Formula, Functional, Remark, Ea from the adsorbed reactant [eV], Transition-state energy relative to the gas-phase reactant [eV]
"H-transfer step from adsorbed BH3 to the Ru(10-15) surface, BH3* → BH2* + H*", r2SCAN+rVV10//rev-vdW-DF2, the same calculation in rev-vdW-DF2 missed its lab check, 0.04, -3.16